## AlCuP2Se6 [R3, #146]
r2SCAN and r2SCAN+rVV10 results
ordinary index of refraction n_o (E ⊥ c): 3.066
refractive index n_c (E ∥ c): 2.237

## BeTe2Zn [Pna21, #33]
r2SCAN results
refractive index n_a (E ∥ a): 2.680
refractive index for light polarized along the b axis: 2.701
refractive index n_c (E ∥ c): 2.727

## GeS4Si [I-4, #82]
r2SCAN results
ordinary index of refraction n_o (E ⊥ c): 2.256
refractive index n_c (E ∥ c): 2.298

## As2Ba3P [P-62m, #189]
r2SCAN results
ordinary index of refraction n_o (E ⊥ c): 2.549
refractive index n_c (E ∥ c): 2.990

## OPb [Pmn21, #31]
r2SCAN and r2SCAN+rVV10 results
refractive index n_a (E ∥ a): 2.674
refractive index for light polarized along the b axis: 2.437
refractive index n_c (E ∥ c): 2.607
experiment: OPb (litharge, tetragonal): refractive index 2.665 (at 671 nm, in the basal plane, lithium light), refractive index 2.535 (at 671 nm, along c, lithium light)

## pseudocubic CdIn2Se4
r2SCAN results
ordinary index of refraction n_o (E ⊥ c): 2.595
refractive index n_c (E ∥ c): 2.569

## CdS2Zn [Pmc21, #26]
r2SCAN results
refractive index n_a (E ∥ a): 2.310
refractive index for light polarized along the b axis: 2.331
refractive index n_c (E ∥ c): 2.346

## AuCuGa2O4 [P-6m2, #187]
r2SCAN results
ordinary index of refraction n_o (E ⊥ c): 2.677
refractive index n_c (E ∥ c): 2.257

## InLaO6Te [P312, #149]
r2SCAN results
ordinary index of refraction n_o (E ⊥ c): 1.945
refractive index n_c (E ∥ c): 1.873

## Ag2SSe2Te [Cc, #9]
r2SCAN and r2SCAN+rVV10 results
refractive index n for polarisation along θ = 17° from z, φ = 0° from x: 3.506
refractive index for light polarized along the b axis: 3.713
refractive index n for polarisation along θ = 73° from z, φ = 180° from x: 3.750

## OPSbSr4 [I4mm, #107]
r2SCAN and r2SCAN+rVV10 results
ordinary index of refraction n_o (E ⊥ c): 2.612
refractive index n_c (E ∥ c): 2.547

## Hf2Ni4Sb4Zr [I-42m, #121]
r2SCAN results
ordinary index of refraction n_o (E ⊥ c): 4.210
refractive index n_c (E ∥ c): 4.156

## Al2BaS6Si [P1, #1]
r2SCAN results
refractive index n for polarisation along θ = 36° from z, φ = −129° from x: 2.130
refractive index n for polarisation along θ = 89° from z, φ = −38° from x: 2.155
refractive index n for polarisation along θ = 54° from z, φ = 52° from x: 2.182

## AgBaPS4 [I-4, #82]
r2SCAN results
ordinary index of refraction n_o (E ⊥ c): 2.213
refractive index n_c (E ∥ c): 2.000

## Cd4Te3Se [Pmm2]
r2SCAN and r2SCAN+rVV10 results
refractive index n_a (E ∥ a): 2.707
refractive index for light polarized along the b axis: 2.711
refractive index n_c (E ∥ c): 2.704

## Bi2OSF2 [Pmc21]
r2SCAN and r2SCAN+rVV10 results
refractive index n_a (E ∥ a): 2.589
refractive index for light polarized along the b axis: 2.227
refractive index n_c (E ∥ c): 2.449

## MoS2Se4W2 [P3m1, #156]
r2SCAN results
ordinary index of refraction n_o (E ⊥ c): 3.767
refractive index n_c (E ∥ c): 2.316

## CuScS2 [P3m1]
r2SCAN results
ordinary index of refraction n_o (E ⊥ c): 3.055
refractive index n_c (E ∥ c): 3.056

## stillwellite-type PrGeBO5 [P31]
r2SCAN results
ordinary index of refraction n_o (E ⊥ c): 1.836
refractive index n_c (E ∥ c): 1.885

## BaSrSiO4 [P212121]
r2SCAN results
refractive index n_a (E ∥ a): 1.788
refractive index for light polarized along the b axis: 1.818
refractive index n_c (E ∥ c): 1.793

## SrGaPO [P63mc]
r2SCAN results
ordinary index of refraction n_o (E ⊥ c): 2.659
refractive index n_c (E ∥ c): 2.142

## β-GaLiO2
r2SCAN results
refractive index n_a (E ∥ a): 1.773
refractive index for light polarized along the b axis: 1.742
refractive index n_c (E ∥ c): 1.772
experiment: refractive index 1.7852 (single crystal, at 470 nm, greatest principal value), refractive index 1.7399 (at 1064 nm, middle principal value)

## InSe3 [P1, #1]
r2SCAN and r2SCAN+rVV10 results
refractive index n for polarisation along θ = 63° from z, φ = 119° from x: 2.730
refractive index n for polarisation along θ = 82° from z, φ = −147° from x: 2.889
refractive index n for polarisation along θ = 28° from z, φ = −42° from x: 3.132

## HgMg2Se5Zn2 [I-4m2, #119]
r2SCAN results
ordinary index of refraction n_o (E ⊥ c): 2.485
refractive index n_c (E ∥ c): 2.401